Within PBEsol+DMFT, FeIr3Pd3 (Cm) (remark: not the ground state) is found to have a long-time d-shell moment in the paramagnet (maximum over sites) of 2.459 μB and a maximum equal-time d-shell moment of 2.736 μB.